When HCHO* → HCO* + H*, Ru(0001), 1.9 chd nm⁻² precoverage (1.59 nm² cell, chd: 1,3-cyclohexadiene) is calculated with rev-vdW-DF2, the C-H distance in the transition state (breaking bond) is 1.56 Å, the magnitude of the transition state's imaginary frequency (rigid slab) is 706 cm-1, the net Bader charge on the adsorbate in the transition state is -0.68 e and the zero-point correction to the forward barrier is -0.15 eV.
When an ordered monolayer of the carboxylic acid C8H8O2 (R-COOH → RCOO* + ½ H2, R = benzyl) on pristine (111) facet of Ir (molecules packed at 5.24 per nm², 2 to a cell) is calculated with r²SCAN+rVV10 on rev-vdW-DF2 geometries (remark: not checked against measurements), the work function of the uncoated surface is 5.65 eV.